Simulation summary

Q: What does HSE give for a Cu dopant on a Si site in 3C-SiC (3C polytype, charge 0, spin 3/2, about Td symmetry, nucleus: Si with 4 C at 1.88 to 1.89 Å, 6.17 Å from the atom with the most spin, mean of 12 alike) (remark: the isotropic part lacks core polarization)?
A: The principal ²⁹Si hyperfine value (smallest in size) is -0.02 MHz, the principal ²⁹Si hyperfine value (middle in size) is 0.04 MHz and the principal ²⁹Si hyperfine value (largest in size) is -0.82 MHz.